DFT results

alpha-cristobalite SiO<sub>2</sub> (101) surface carrying 4.9 × 10¹⁴ single silanols/cm², band of the bend of OH bonded to Si (mixed with the Si-O stretch of OH bonded to Si; motion of the slab's own bonds; one mode per cell) at the reacting site before the step O-SiMe3* + SiH2(NEt2)2 → O-SiH2(NEt2)* + SiMe3(NEt2) (earlier: SiMe3(NMe2) binds at O-H and loses NMe2 as HNMe2), computational cell 1.6 nm² in area | DFT-PBEsol (remark: not checked against measurements) | IR intensity per cell with the field normal to the surface: 5.2 km/mol